Calculated properties

clean m-HfO2(001), surface Hf atom (bonded to 4 O and 3 H, and to B of the adsorbate; 0.8 Å below the adsorbate-free surface's top heavy atom) beside reacted B2H6 (split into BH2 (on Hf and O) and BH4 (on Hf)), coverage 0.95 per nm²
functional: HSE06 ΔSCF on r²SCAN+rVV10 geometries
remark: its lab check passed, but had no case like this; the surface is metastable, as it has a lower form; other products may be lower; less sure for a transition metal in a compound
ΔEB(Hf 4f7/2) relative to the substrate line: -0.17 eV